{"compound": "AlInGa6Sb6As2", "space_group": "Imm2", "method": "PBE", "excess enthalpy over a mechanical mixture of Amm2 InGa3Sb3As and Amm2 AlGa3Sb3As [meV/atom]": 1.299}